Simulation summary

formula	case	functional	remark	result
amorphous SiO2 with 4.1 OH per nm²	band of the rock of CH3 bonded to N (mixed with the bend of OH bonded to Si; umbrella of CH3 bonded to Si; the higher in wavenumber of 2 such; 2 modes per cell) at the reacting site after the step O-H* + SiMe3(NMe2) → O-SiMe2(NMe2)* + CH4, 1.5 nm² cell	rev-vdW-DF2	not checked against measurements; one small patch, and a learned potential made the glass; the product may have lower forms	IR intensity per cell from the dynamic dipole normal to the surface 33 km/mol
otherwise H-saturated Si(110) surface	band of the wag of SiH2 bonded to two Si (one mode per cell) at the reacting site before the step Si2H5* → SiH* + SiH4(g) (at two bonded surface atoms (Si-Si2H5 and Si-H)), 1.3 nm² cell	r2SCAN+rVV10	not checked against measurements; this method's intensities are noisy on Si and Ge, and weak ones by twofold or more	IR intensity per cell from the dynamic dipole normal to the surface 67 km/mol
β-Si3N4(0001) with 6.0 NH2 and 6.0 NH per nm²	band of the scissor of SiH2 bonded to I and N (one mode per cell) at the reacting site after the step N-H* + SiH2I2 → N-SiH2I* + HI, 1.5 nm² cell	r2SCAN+rVV10	not checked against measurements; the product may have lower forms	IR intensity per cell from the dynamic dipole normal to the surface 4.9 km/mol
hydroxylated α-Al2O3(1-102), with 4.1 terminal OH and 4.1 bridging OH per nm²	band of the Al-O stretch of OH bonded to Al (mixed with the motion of the slab's own bonds; 5 modes per cell), 1.2 nm² cell	PBEsol	not checked against measurements; rough, from few k-points	absolute IR intensity A per cell (E ∥ surface, both directions summed) 720 km/mol
hydroxylated monoclinic HfO2(-111), with 2.3 terminal OH and 2.3 bridging OH per nm²	band of the bend of OH bonded to two Hf (the higher in wavenumber of 2 such; 2 modes per cell) at the reacting site before the step O-H* + SiMe3(NMe2) → O-SiMe3* + HNMe2, 1.3 nm² cell	PBEsol	not checked against measurements	IR intensity per cell from the dynamic dipole normal to the surface 0.7 km/mol
dimerized Ge(100) slab (2×1 reconstruction, one terminal H per dimer atom)	band of the antisymmetric deformation of CH3 bonded to N (mixed with the antisymmetric deformation of CH3 bonded to C; scissor of CH2 bonded to C and N; the higher in wavenumber of 2 such; 4 modes per cell) at the reacting site after the step Ge-H* + Hf(NEtMe)4 → Ge-Hf(NEtMe)3* + HNEtMe, 1.3 nm² cell	PBEsol	not checked against measurements; the product may have lower forms	IR intensity per cell from the dynamic dipole normal to the surface 4.9 km/mol
(NH₂ + H)/AlN(10-10) at full coverage (one NH₂ atop each surface Al, one H atop each surface N)	band of the Al-N stretch of NH2 bonded to Al (mixed with the motion of the slab's own bonds; one mode per cell), 0.9 nm² cell	PBEsol	not checked against measurements; rough, from few k-points	absolute IR intensity A per cell (E ∥ surface, both directions summed) 370 km/mol